First-principles data

Compound; Symmetry; System; Theory; ΔE_f [eV per atom]; expt.
hexagonal Al6 Fe1 Ga2; P6̄2m, no. 189; -; DFT-r2SCAN; -0.05; -
tetragonal Cd1 Ge1 In2 N4; I4̄2m, no. 121; -; DFT-r2SCAN; -0.08; -
C; Fd-3m; -; DFT-r2SCAN; 0.11; formation enthalpy 0.0197 eV/atom (diamond, 298 K, calorimetry)
monoclinic Al1 Cd1 Cu1 Te3; Cm, no. 8; -; HSE06+D3; -0.41; -
Ag8Pd(BC4N4)7(CN)4; P1; -; DFT-r2SCAN; 0.35; -
SrPb3S4; R-3m; -; optB86b-vdW; -1.02; -
rock-salt YN; Fm-3m; -; DFT-r2SCAN; -1.96; formation enthalpy -299.2 kJ/mol (cubic, 298 K)
triclinic Cr7 Nd8 O24 Rh1; P1̄, no. 2; -; r2SCAN+U; -3.06; -
monazite-type yttrium phosphate; -; -; DFT-r2SCAN; -3.27; -
orthorhombic Pt1 Te5 V1; Cmcm, no. 63; spin-restricted; r2SCAN+rVV10; -0.31; -
Dy3Y2Se7; C2/m; -; DFT-r2SCAN; -2.17; -
O3-type potassium chromite; -; -; r2SCAN+U; -2.13; -
orthorhombic Ni7 Pt3; Pmm2, no. 25; -; DFT-r2SCAN; -0.03; Pt0.3Ni0.7 (alloy, Fm-3m): formation enthalpy -7.811 kJ/mol, or -0.08096 eV/atom (298 K, solid solution, from solid Pt and Ni)
monoclinic Ag1 Ir1 Te4; P2/m, no. 10; -; r2SCAN+rVV10; -0.18; -
orthorhombic Se1 Y2 Zn1; Cmcm, no. 63; -; DFT-r2SCAN; -1.23; -
triclinic O16 Ru1 Zn7; P1, no. 1; -; DFT-r2SCAN; -0.86; -
monoclinic Ba2 Bi1 Er1 O6; C2/m, no. 12; -; DFT-HSE06; -2.49; -
Cu8AlSi2; P-3m1; -; DFT-r2SCAN; -0.08; -
monoclinic C4 Nb1 Zr3; C2/m, no. 12; -; DFT-r2SCAN; -0.93; -
monoclinic As1 Na1 O5 Sn1; C2/c, no. 15; -; DFT-HSE06; -1.62; -
orthorhombic O1 Ti2 Zr1; Cmmm, no. 65; -; DFT-r2SCAN; -1.56; -
tetragonal O6 Sr2 Ta1 V1; I4/m, no. 87; -; DFT-r2SCAN; -3.21; -
Ca2VO3; P-3m1; -; r2SCAN+U; -2.90; -
triclinic B7 Ga24 N32 Pt1; P1, no. 1; -; DFT-r2SCAN; -0.53; -
tetragonal Nb3 Se2; I4/mmm, no. 139; -; rev-vdW-DF2; -0.62; -
tetragonal Cu11 Nb4 Te16 Tl1; I4̄2m, no. 121; -; HSEsol; -0.34; -
CdIn4Sb4Se; Cm; -; r2SCAN+rVV10; -0.28; -
Ag2HgSiSeS3; Cm; -; DFT-HSE06; -0.41; -
orthorhombic Ce3 Mn4 Pb4; Immm, no. 71; -; DFT-r2SCAN; -0.32; -
tetragonal Ag3 F7 Mn1; P4/mnc, no. 128; -; r2SCAN+rVV10; -1.90; -
tetragonal Ba4 O1 Rb1 Sb3; I4/mcm, no. 140; -; r2SCAN+rVV10; -1.57; -
triclinic Li7 O16 W5; P1, no. 1; -; r2SCAN+U; -2.19; -